Computed values

Calculations on a 2-atom Bi cluster on 4H-SiC(0001), with one H on each top Si atom (lowest form found, unreacted with the surface) with r2SCAN+rVV10 (remark: this method missed its lab check) yield a binding energy per atom against free atoms (positive if bound) of 1.25 eV.
Calculations on substitutional Ge at the Ti site 3.1 Å below the Si/Ti-terminated TiSi(210) surface (axis convention b < c < a, Ge does not stay on the substitutional site) with BEEF-vdW on rescaled rev-vdW-DF2 geometries (remark: the same calculation in rev-vdW-DF2 missed its lab check on pure metals) yield a substitution energy (Ge taken from solid Ge, Ti returned to solid Ti) of 3.57 eV and a segregation energy (from the like site 5.1 Å deep, negative if this site is favored) of -0.59 eV.
With r2SCAN on HSE06 geometries, we obtain for the complex formed by a substitutional Si impurity at the Zr site and a substitutional Sr impurity at the Zr site in monoclinic ZrO2 (P2_1/c) (charge -1, spin 1/2, about C1 symmetry, nucleus: Zr with 7 O at 2.03 to 2.24 Å, 2.21 Å from the atom with the most spin) (remark: this charge is never the stable one; the isotropic part is numerically unsure by about 3 MHz; the isotropic part lacks core polarization; in a test radical the isotropic part was over 25% off the all-electron value) an isotropic ⁹¹Zr hyperfine coupling a of 7.24 MHz.
Calculations on N_O near the a-Al2O3/a-InGaZnO4 interface (site with 2 In and 2 Zn neighbors in amorphous InGaZnO4, 1.8 Å away from interface 2) with r²SCAN (remark: one site in one model; the glass itself may hold the carrier; includes a wider rearrangement of the stack; not converged with the cell's size; an unsure charge correction; the same calculation in HSE06 missed its lab check) yield a transition level above valence band of amorphous InGaZnO4 (+5/+4) of 1.10 eV and a transition level above valence band of amorphous InGaZnO4 (+4/-1) of 1.19 eV.
Calculations on the complex formed by a substitutional Li impurity at the Ga site and a substitutional Mn impurity at the Ga site in wurtzite GaN (P6_3mc) (charge 0, Cs symmetry, local vibrational mode: the 3rd highest of 7, mostly of atoms other than the defect's Li, in a phonon gap) with r²SCAN (remark: its lab check passed, but had no case like this) yield an isotope shift of the harmonic wavenumber (⁶Li in place of ⁷Li at the defect's Li) of 1.6 cm-1.
Calculations on the reaction Al-N + H2S → Al-SH + H-N of one molecule with one Al-N bond in amorphous AlN (at one 1.81 Å bond picked for a low transition state and for a low product, with the attacked Al bonded to 4 N, and the leaving N to 4 Al at angles of 86°, 109° and 126° to the bond) with r2SCAN+rVV10 (remark: a learned potential made the glass; other bonds change too) yield a zero-point correction to the energy of the molecule beside the bond before it reacts (relative to the free gas and the empty glass) of 0.14 eV.
With r2SCAN+rVV10, we obtain for initially bare tetragonal SrTiO3(001), TiO2-ended, after replacing 7.4 O per nm² by S (1.21 nm² cell) (remark: a rebuilt layer, which a real surface needn't reach) a mean Bader charge before the modification (surface Ti bonded to 1 S of the added atoms) of 2.31 e, a mean Bader charge after the modification (surface Ti bonded to 1 S of the added atoms) of 2.24 e, a mean length of the intact back bonds to O before the modification (surface Ti bonded to 1 S of the added atoms) of 1.931 Å and a mean length of the intact back bonds to O after the modification (surface Ti bonded to 1 S of the added atoms) of 1.921 Å.
Calculations on the complex formed by a substitutional Al impurity at the La site and a substitutional Zr impurity at the La site in A-type La2O3 (charge -1, C1 symmetry, local vibrational mode: the 2nd highest of 4 found about its light atoms) with PBEsol at r2SCAN's lattice (remark: its lab check passed, but had no case like this) yield a harmonic wavenumber of 657 cm-1.